Computed values

When orthorhombic C4H12CdI2N4O4 (No. 43) is calculated with r²SCAN+D3(BJ) (remark: doubtful: it includes the strain energy of another functional's geometry), the ΔEf is -0.61 eV/atom.
We ran SevenNet-0+D3(BJ) (machine-learned potential) on C10H8FNO2S (P-1) and found that its ΔEf is -0.22 eV/atom.
We ran r2SCAN on HfZr3Pb2As2 (P3m1) and found that its incompressibility is 105 GPa.
We ran PBEsol on Ti2FePtCo2Al2 (P-4m2) and found that its incompressibility is 203 GPa.